Computed values

dissociation of Al(CH3CH(CH2)CH3)Cl* into AlCl* and CH3CH(CH2)CH3* on Al/Ir-terminated IrAl(110) by optB88-vdW//rev-vdW-DF2 (remark: the same calculation in rev-vdW-DF2 missed its lab check) -> activation barrier from the adsorbed reactant 0.65 eV
clean Ru(0001), reaction Hf(NMe2)4 → C8H23HfN4* + H* (by C-H scission; Hf(NMe2)4 = tetrakis(dimethylamido)hafnium) at a full inhibitor layer of CF3COOH (bound by CF3COOH → C2O2F3* + ½ H2; 6.3 per nm²), 1.57 nm² supercell by r2SCAN+rVV10 (remark: not checked against measurements; a higher saddle may lie on the way; other bonds change too; the adsorbed precursor is ionized, so this holds only at about one per cell; the inhibitors move aside, over an unknown barrier) -> activation barrier (from the adsorbed state) 2.83 eV